Q: What does r2SCAN+rVV10 give for CdIn4Sb4Se in #160?
A: The elastic modulus c11 is 79.7 GPa, the elastic modulus c12 is 32.4 GPa, the elastic modulus c13 is 27.7 GPa, the elastic modulus c33 is 82.9 GPa, the elastic modulus c44 is 17.8 GPa and the elastic modulus c14 is -6.9 GPa.

Q: What does r²SCAN give for NiAs-type CoAs?
A: The density of states at the Fermi level is 0.49 per eV per atom.

Q: What does r2SCAN+rVV10 give for Cs3SnTe3 in #15?
A: The distance between the nearest tin and tellurium atoms is 2.74 Å and the distance between the nearest cesium and tellurium atoms is 3.73 Å.

Q: What does r2SCAN+rVV10 give for BaSc2Sb2 in I4/mmm?
A: The n(Ba 5p) per atom summed over filled states is 6.0, the occupied Ba 5p band centre relative to EF is -14.39 eV, the n(Sc 3d) per atom summed over filled states is 1.9, the occupied Sc 3d band centre relative to EF is -1.69 eV, the n(Sb 5s) per atom summed over filled states is 1.7 and the occupied Sb 5s band centre relative to EF is -9.56 eV.

Q: What does r2SCAN+U give for Zr11VO24 in #25?
A: The depth of the opposite-spin VBM below the overall VBM is 1.25 eV and the E_CBM(opposite spin) − E_CBM is 0.83 eV.

Q: What does r2SCAN shifted to the HSE06 gap+SOC give for Cs2Y2Te3Se in #156?
A: The static refractive index n(0) is 2.43, the ε∞ is 5.93, the index of refraction n for 589 nm light is 2.72, the birefringence in the long-wavelength limit is 0.091, the birefringence at 589 nm is 0.192 and the direct optical absorption onset E_onset at 1 μm⁻¹ is 2.57 eV.

Task: estimate the r²SCAN result for CuInSn in #12.
Answer: ħω_p (intraband, unscreened) 6.75 eV, unscreened plasma energy (minimum over polarisation directions) 6.15 eV, lowest volume plasmon energy Ep 12.53 eV, localized surface plasmon resonance quality factor −ε1/ε2 at 633 nm 1.3, solar absorptance αs (opaque) 19 % and T_vis of a 10 nm film 15 %

Task: estimate the r²SCAN result for PbAs2O4 in #14.
Answer: electron DOS mass mde 1.0 m0, conduction band effective density of states Nc at room temperature 2.6e+19 per cm³, energy offset of the second conduction band from the first 0.24 eV, hole eff. mass 1.5 m0, density of states effective mass of holes 2.1 m0 and 300 K effective density of valence-band states NV 7.5e+19 per cm³

Task: estimate the r²SCAN result for Ti6NiIn2 in #189.
Answer: distance between the nearest titanium and nickel atoms 2.45 Å and distance between the nearest titanium and indium atoms 2.87 Å

Task: estimate the r²SCAN result for LiMgInO3 in Imm2.
Answer: Mg quadrupolar coupling magnitude 1.55 MHz, max. NQR freq. (Mg) 0.413 MHz, electric field gradient Vzz at In -2.28 ×10²¹ V/m², (Vxx − Vyy)/Vzz at the In site 0.08, In quadrupolar coupling magnitude 42.5 MHz and max. NQR freq. (In) 7.09 MHz

Task: estimate the r²SCAN result for Sc2Ga2Te in #166.
Answer: n(Sc 3d) per atom summed over filled states 1.8, occupied Sc 3d band centre relative to EF -2.29 eV, n(Ga 4s) per atom summed over filled states 1.0, occupied Ga 4s band centre relative to EF -7.20 eV, n(Ga 4p) per atom summed over filled states 2.5 and occupied Ga 4p band centre relative to EF -3.24 eV

Task: estimate the r²SCAN result for CdTcO4Br in #12.
Answer: crystallographic density Dx 3.97 g/cm^3

Task: estimate the r²SCAN result for ScMg6Ag in P4/mmm.
Answer: ε″ (interband, 0.5 eV) 92, ε″ (interband, 0.75 eV) 55, ε″ (interband, 1 eV) 55, ε″ (interband, 1.25 eV) 45, ε″ (interband, 1.5 eV) 33 and ε″ (interband, 2 eV) 20

Q: What does HSE give for InPaGe2O8 in #119?
A: The calculated energy gap is 4.71 eV.

Q: What does r²SCAN give for Y5Al2Bi in #140?
A: The n(Y 4d) per atom summed over filled states is 2.0, the occupied Y 4d band centre relative to EF is -1.62 eV, the n(Al 3p) per atom summed over filled states is 2.4, the occupied Al 3p band centre relative to EF is -1.64 eV, the n(Bi 6s) per atom summed over filled states is 1.6 and the occupied Bi 6s band centre relative to EF is -11.49 eV.

Q: What does r²SCAN give for CaZrNi2 in P4/mmm?
A: The ε″ (interband, 3 eV) is 8.9 and the ε″ (interband, 5 eV) is 9.7.